Ga-Zn-O in the amorphous phase (Ga:Zn at. ratio 1:5), Zn atom (bonded to 3 O; to 4 O without the defect; 1.51 Å from the defect) at an O vacancy (charge 0; the missing O was bonded to 4 Zn; nearest metals Zn at 1.5 Å, Zn at 1.5 Å, Zn at 1.9 Å, Zn at 2.4 Å and Zn at 3.4 Å) | r²SCAN (remark: not checked against measurements; a learned potential made the glass; with the core hole its sign may differ) | Zn 1s BE shift (initial state only) vs. mean Zn BE of the defect-free film: 0.90 eV | initial-state ΔBE(Zn 1s) vs. the same atom without the defect: 1.11 eV
tetragonal Nb₄N₃ (I4/mmm, #139), Pt dissolved, chemical-potential range limited by precipitation of the pure elements or by vacancies forming spontaneously, without other compounds as competing phases | r²SCAN (remark: not checked against measurements) | Nb-rich equilibrium activation enthalpy of interstitial diffusion, with its most stable site as the zero of energy: 4.47 eV | N-rich equilibrium activation enthalpy of interstitial diffusion, with its most stable site as the zero of energy: 6.10 eV
zincblende gallium phosphide (F4̄3m, #216), N–Mg complex (N_P–Mg_Ga), charge -1, C3v symmetry, local vibrational mode: the 3rd highest of 3, in a phonon gap | PBEsol at r2SCAN's lattice (remark: its lab check passed, but had no case like this) | harmonic frequency calculated in the 64-atom host supercell with one k-point: 264 cm⁻¹
Al₃O₃N with an amorphous structure, reaction Al-N + HCl → Al-Cl + H-N of one molecule with one Al-N bond, for a representative 1.97 Å bond between the Al under attack (bound to 3 O, 2 N) and the leaving-group N (bound to 4 Al, at 88°, 98° and 124° to the bond) | r2SCAN on r2SCAN+rVV10 geometries (remark: the same calculation in r2SCAN+rVV10 missed its lab check on reaction energies; a learned potential made the glass; other bonds change too; the search is unsure in glasses with a metal; the molecule falls apart with no barrier) | energy of the product minus that of the free molecule plus the empty glass: 2.35 eV
SiH3(NMe2) adsorbed on bare ZrN(100), not dissociated, surface concentration 0.73E14 cm-2 | r2SCAN+rVV10 | net atoms-in-molecules (Bader) charge on the adsorbate: -0.01 e | ΔΦ_ads: -0.02 eV
SiO₂(101) (α-cristobalite, single SiOH: 4.9 nm⁻²), C atom (in C2H4Al; bonded to 2 H, C and Al; one of 2 alike) of the adsorbed product of the step O-AlEt2* → O-Al(CH2CH2)* + C2H6 (earlier: AlEt3 monomer binds at O-H and loses Et as C2H6), adsorbed at an areal density of 0.61/nm² | r2SCAN ΔSCF on r2SCAN+rVV10 geometries (remark: its lab check passed, but had no case like this; the product may have lower forms) | binding energy E_b of the carbon 1s level with respect to the vacuum level of the surface without adsorbates (calibrated to one measured line): 288.39 eV
mixed H/Br-terminated Ge(110), made from the one-H-per-top-Ge-atom surface by replacing 4.4 H per nm² with Br, removal of one surface atom as GeBr4(g), periodic surface cell, 1.36 nm² in area | r2SCAN+rVV10 (remark: not checked against measurements; an upper bound) | minimum removal energy over the sites sampled, any ligands coming from the surface: 5.80 eV
N(CH₃)₂ adlayer on the Al/Cu-terminated (001) surface of η2-CuAl (axis setting b < c < a), slab area 1.23 × 10⁻¹⁴ cm² per cell | optB88-vdW//rev-vdW-DF2 (remark: not checked against measurements; the surface itself rearranges) | average formation energy per adsorbate at a coverage of 2.4 nm⁻², relative to gas-phase CH₄, NH₃ and H₂: 0.61 eV | average formation energy per adsorbate at a coverage of 3.2 nm⁻², relative to gas-phase CH₄, NH₃ and H₂: 0.70 eV | average formation energy per adsorbate at a coverage of 4.1 nm⁻², relative to gas-phase CH₄, NH₃ and H₂: 0.81 eV | average formation energy per adsorbate at a coverage of 4.9 nm⁻², relative to gas-phase CH₄, NH₃ and H₂: 0.91 eV
amorphous phase of In-Ga-Zn-O with 2:1:3 cation stoichiometry, O atom (bonded to 1 In, 2 Ga and 1 Zn; 2.94 Å from the defect) at interstitial H (charge +1; as a hydroxyl; nearest metals Zn at 2.4 Å, Zn at 2.5 Å, In at 2.5 Å, Ga at 2.7 Å and In at 2.7 Å) | r²SCAN (remark: not checked against measurements; a learned potential made the glass; includes a lasting rearrangement of the glass; without the cell's charged background, about 0.2 eV higher per unit of positive charge; with the core hole its sign may differ) | O 1s BE shift (initial state only) vs. mean O BE of the defect-free film: 0.79 eV | initial-state ΔBE(O 1s) vs. the same atom without the defect: 0.12 eV
amorphous phase of In-Ga-Zn-O with 2:3:1 cation stoichiometry, O atom (bonded to 1 In, 1 Ga and 1 Zn at 1.82 to 2.08 Å), no defects, quench #8 | r2SCAN with semicore states (remark: such values missed their lab check; a learned potential made the glass) | ¹⁷O C_Q: 5.47 MHz
Al(CH₃)₃ adsorbed on Al-terminated γ-TiAl(110) precovered with 6.6 I per nm², slab area 1.37 × 10⁻¹⁴ cm² per cell | rev-vdW-DF2 (remark: this method missed its lab check on clean surfaces; the surface itself rearranges; an adsorbed state may be short-lived; may include a further rebuilding of the surface; it binds differently on the clean surface) | shift in adsorption energy vs. the clean surface (positive if weaker): 0.45 eV
InGaZnO4 (P2/m), Al on Zn's site next to interstitial O, with its cations ordered, net spin 1 μB at charge 0 and 0 μB at charge -1 | HISS (remark: one charge is never the lowest (negative U); such values missed their lab check) | ΔE_rel at q = 0, initial geometry q = -1: 1.53 eV | Huang-Rhys parameter for charge state 0, from the relaxed geometry of charge state -1: 47 | effective phonon energy at charge 0, 0/-1 configuration coordinate: 30 meV | ΔE_rel at q = -1, initial geometry q = 0: 2.07 eV | Huang-Rhys parameter for charge state -1, from the relaxed geometry of charge state 0: 59 | effective phonon energy at charge -1, 0/-1 configuration coordinate: 33 meV